First-principles data

formula, symmetry, case, functional, remark, result
C (carbon), "Fd-3m, No. 227", "Al on C's site at the intrinsic stacking fault on (111), defect charge of -1", PBEsol on rescaled r2SCAN geometries (VASP), not checked against measurements, "E_seg at the site nearest the fault plane, negative for binding -0.595 eV"
the aqueous cleavage of the Si-N bond of Si(OH)3-NH2 (a cluster model of silicon nitride) by water, -, "1 further explicit water, in pure water, associative path", ωB97M-V/C-PCM//B3LYP-D4, this method missed its lab check; the change with temperature is unreliable; ωB97M-V's Si-N barriers are far below those from measured etch rates, lg(k/s⁻¹) per bond from Eyring theory in pure H2O at 80 °C 0.8; lg(k/s⁻¹) per bond from Eyring theory in pure H2O at 160 °C 1.4
a-InGaZnO (In:Ga:Zn = 1:1:4), -, "O atom (bonded to 1 Ga and 3 Zn at 1.85 to 2.02 Å), no defects, quench #1", r2SCAN with semicore states, such values missed their lab check; a learned potential made the glass, ¹⁷O quadrupole coupling constant (C_Q) 2.89 MHz
gas-phase reaction PEtCl2 → PCl2 + Et, -, -, a collision-limit estimate on r2SCAN-D4//PBE0-D3(BJ), not checked against measurements, upper-limit estimate of log10(k∞ / s⁻¹) at T = 200 °C -8.3; upper-limit estimate of log10(k∞ / s⁻¹) at T = 300 °C -3.4; upper-limit estimate of log10(k∞ / s⁻¹) at T = 400 °C 0.0
gaseous CBr2I2, -, name: dibromodiiodomethane, binary-encounter-Bethe (BEB) theory on Hartree-Fock orbitals with an ωB97M-V threshold, not checked against measurements, total electron-impact ionization cross section Q_ion(70 eV) 19.3 Å²; total electron-impact ionization cross section Q_ion(100 eV) 17.9 Å²; total electron-impact ionization cross section Q_ion(200 eV) 13.2 Å²; total electron-impact ionization cross section Q_ion(500 eV) 7.34 Å²; total electron-impact ionization cross section Q_ion(1000 eV) 4.35 Å²
a-InGaZnO (In:Ga:Zn = 1:3:6), -, "Ga atom (bonded to 4 O; 2.26 Å from the defect) at interstitial H (charge -1; as a hydroxyl; nearest metals Ga at 2.3 Å, Zn at 2.4 Å, Zn at 2.5 Å, Zn at 2.6 Å and Zn at 2.6 Å)", DFT (r2SCAN), "not checked against measurements; a learned potential made the glass; metals trap two of the electrons, and in HSE06 such forms are almost never as stable as charge +1; includes a lasting rearrangement of the glass; without the cell's charged background, about 0.2 eV higher per unit of positive charge; with the core hole its sign may differ", initial-state ΔBE(Ga 1s) vs. the Ga mean in the defect-free film 0.08 eV; initial-state Ga 1s core-level binding energy shift relative to the same atom in the defect-free structure -0.37 eV
porous OSG low-k dielectric (SiCOH) with Si:CH3 = 3:2 (represented by Si27C18O45H54), -, "reaction Si-O + H2O → Si-OH + H-O of one molecule with one Si-O bond, single site picked for low TS energy, d(Si–O) = 1.61 Å, attacked Si coordination 4 O, leaving O coordination 2 Si, ∠Si–O–Si = 133°, results at the TS", r2SCAN+rVV10, the glass is a bond-switching model, Bader atomic charge Q of the attacked silicon centre 3.26 e; QTAIM charge of the leaving O atom -1.56 e; Bader charge of the oxygen from the molecule -1.40 e; atoms-in-molecules (AIM) net charge of the transferred hydrogen 0.67 e
α-PbO2-type TiO2 with 1 Mg for Ti and 2 F for O in 8 formula units, -, "lowest arrangement found, stress-free", DFT (PBEsol), the same calculation in r2SCAN+rVV10 missed its lab check; these methods wrongly put other TiO2 phases below rutile; the α-PbO2-type cell's phonons weren't tested, relative energy (rutile = 0) 2.5 meV per formula unit